Calculated properties

Formula  Method  Remark  Threshold shift [V]  Added thickness [Å]  Energy per cation from its crystalline oxide [eV]
amorphous SiO2/largely crystalline HfO2 with an oxide layer of 50% Dy and 50% Sn  DFT (r2SCAN)  a learned potential made the glass  -0.231  2.619  0.300
amorphous SiO2/largely crystalline HfO2 with an oxide layer of 50% La and 50% Mg  DFT (r2SCAN)  a learned potential made the glass  -0.512  2.192  -0.258
amorphous SiO$_{2}$/largely crystalline HfO$_{2}$ stack with an C–Al oxide layer, 75% C and 25% Al  DFT (r2SCAN)  a learned potential made the glass  -0.354  3.407  0.011
amorphous SiO2/largely crystalline HfO2 with an oxide layer of 50% Ge and 50% Sr, at 3.6×10¹⁴ cations/cm²  DFT (r2SCAN)  a learned potential made the glass; this method failed its lab check  -0.440  1.361  -0.656
amorphous SiO$_{2}$/largely crystalline HfO$_{2}$ stack with an Ra–Zr oxide layer, 50% Ra and 50% Zr  DFT (r2SCAN)  a learned potential made the glass  -0.737  3.218  -0.601
amorphous SiO$_{2}$/largely crystalline HfO$_{2}$ stack with an W–Na oxide layer, 75% W and 25% Na  DFT (r2SCAN)  a learned potential made the glass  -0.614  3.731  -0.415
amorphous SiO2/largely crystalline HfO2 with an oxide layer of 50% Gd and 50% La, at 10.9×10¹⁴ cations/cm²  DFT (r2SCAN)  a learned potential made the glass; this method failed its lab check  -0.717  4.219  -0.262
amorphous SiO$_{2}$/largely crystalline HfO$_{2}$ stack with an Ca–La oxide layer, 75% Ca and 25% La  DFT (r2SCAN)  a learned potential made the glass  -0.811  2.264  -0.595